DFT results

Crystal, Symmetry, Case, Theory, Remark, Result, experiment
ZrTiO4, F-43m, -, GGA-PBEsol, -, heat of formation -3.13 eV atom⁻¹, ZrTiO4 (Pbcn): formation enthalpy = -2024.1 kJ/mol (298 K)
La3YN, Pm-3m, -, GGA-PBEsol, -, heat of formation -0.55 eV atom⁻¹, -
WS3, P4/ncc, -, RPBE, doubtful: it includes the strain energy of another functional's geometry, energy relative to the P6/mmm phase -244.3 meV atom⁻¹, -
AuBr, P42/ncm, -, GW (G₀W₀@PBEsol), -, calculated energy gap 2.49 eV, -
BiSbSe3, Cc, +2% biaxial strain in the (100) plane, GGA-PBE, -, largest Sb–ligand distance in the first coordination shell 2.747 Å; strain along the (100) plane normal -1.760 %, -
HfV3Si4, Pmm2, -, GGA-PBE, -, N(E) within ~0.2 eV of EF 0.615 states/eV per atom, -
CrCS, Pmn21, "+1.6% biaxial strain in the (001) plane, other dimensions held", SCAN, -, "N(E) within ~0.2 eV of EF 0.678 states/eV per atom; elastic strain energy 4.096 meV atom⁻¹; average in-plane normal stress (+ tensile, − compressive) 3.542 GPa", -
Ni2Pt2GeSi3, Pm, -, GGA-PBE, -, "unit-cell edge length a 5.442 Å; unit-cell edge length b 3.543 Å; c lattice constant 5.926 Å; ρ 9.656 g/cm^3; average nearest-neighbor distance 2.378 Å; ∠(a, c) of the conventional cell 90.20 degrees", -
Ti4CN, I-4m2, -2% uniaxial strain along [100], PET-MAD-S 1.6 (machine-learned potential), -, mean atomic volume 12.8 Å3/atom, -
Tm8CoIn3, P63mc, -, GGA-PBE, -, mean atomic volume 26.1 Å3/atom, -
CaTiO3, R3m, -, HSE06+D3(BJ)-ATM, -, calculated lowest direct bandgap 4.565 eV, "CaTiO3 (orthorhombic perovskite, Pnma): smallest direct gap = 3.5 eV (Gamma-Gamma, approximate)"
Hg2AsI, R3m, +1.6% biaxial strain in the (0001) plane, PET-MAD-S 1.6 (machine-learned potential), -, "elastic strain energy 4.133 meV atom⁻¹; average in-plane normal stress (+ tensile, − compressive) 1.208 GPa", -